Calculated properties

SevenNet-l3i5 (machine-learned potential) gives rhombohedral Cd₅SSe₃Te (R3m, no. 160) a bulk modulus K of 60 GPa.
PET-MAD-S 1.6 (machine-learned potential) gives monoclinic MgSe₃TeZn₃ (Pm, no. 6) a bulk modulus K of 53 GPa.
PBEsol predicts that monoclinic HgMgO₂ (C2/c, no. 15) has a bulk modulus K of 99 GPa.
HSE06 predicts that tetragonal SbScSe (I4/mmm, no. 139) has a bulk modulus K of 78 GPa.
PBEsol predicts that tetragonal BiLi₃S₄ (I4̄2m, no. 121) has a bulk modulus K of 30 GPa.
PBEsol predicts that orthorhombic MoPtRuW (Pmmm, no. 47) has a bulk modulus K of 323 GPa.
PET-MAD-S 1.6 (machine-learned potential) predicts that orthorhombic CaMgPt₂Sr (Imm2, no. 44) has a bulk modulus K of 61 GPa.
PBEsol gives monoclinic InN₂Sc (P2/m, no. 10) a bulk modulus K of 195 GPa.
PBEsol gives HgZn3TeS3 (Cm) a bulk modulus K of 64 GPa.
PBEsol gives monoclinic Bi₄GaIn₅P₂ (C2, no. 5) a bulk modulus K of 44 GPa.
r2SCAN predicts that monoclinic As₂BaBi (C2/m, no. 12) has a bulk modulus K of 32 GPa.
MACE-MPA-0 (machine-learned potential) predicts that cubic CoSiSn (F4̄3m, no. 216) has a bulk modulus K of 136 GPa.
PET-OMat-S (machine-learned potential) predicts that orthorhombic NiRuTaW (Pmmm, no. 47) has a bulk modulus K of 249 GPa.
PET-OMAD-S (machine-learned potential) predicts that CaY3Pt4Mg2 (C2) has a bulk modulus K of 94 GPa.
Stillinger-Weber (force field) predicts that monoclinic Cd₃STe₃Zn (Cm, no. 8) has a bulk modulus K of 51 GPa.
PBEsol gives rhombohedral AgNiTe₂ (R3̄m, no. 166) a bulk modulus K of 83 GPa.
PET-OMAD-S (machine-learned potential) predicts that Cu2InGaO4 (C2/m) has a bulk modulus K of 144 GPa.
MACE-MPA-0 (machine-learned potential) predicts that tetragonal MoNNb (P4/nmm, no. 129) has a bulk modulus K of 276 GPa.
PBEsol predicts that monoclinic BrI₃O₂Sr₄ (Cm, no. 8) has a bulk modulus K of 29 GPa.
PBEsol gives Mg2HgZnTe4 (Pmm2) a bulk modulus K of 40 GPa.
PBEsol predicts that tetragonal AlInNi₂Pt₂Ti₂ (P4̄m2, no. 115) has a bulk modulus K of 182 GPa.
LDA gives Nb2Pb (I4/mmm) a bulk modulus K of 162 GPa.
PET-OMat-S+D3(BJ) (machine-learned potential) gives tetragonal LuNbO₈Si₂ (I4̄, no. 82) a bulk modulus K of 225 GPa.
PBEsol gives Hf3TiC2N2 (P-6m2) a bulk modulus K of 254 GPa.